Simulation summary

compound & symmetry & case & functional & result \\
\hline
rhombohedral CrCaF$_{6}$ & R-3 & - & PBEsol+U & frequency of the most intense IR-active phonon 569 cm^-1; band strength A of the most intense IR absorption 1570 km/mol; total infrared absorption intensity 3314 km/mol; maximum polar LO phonon wavenumber 693 cm^-1 \\
tetragonal SnHfO$_{4}$ & I4$_{1}$md & T/K = 300 & r2SCAN meta-GGA & 100 × F$_{cubic}$/F$_{harmonic}$ at classical thermal displacements 14; Γ$_{4ph}$ as a percentage of Γ$_{total}$ for heat-carrying phonons 4; coherences' conductivity κ$_{C}$ as a percentage of total lattice thermal conductivity 2 \\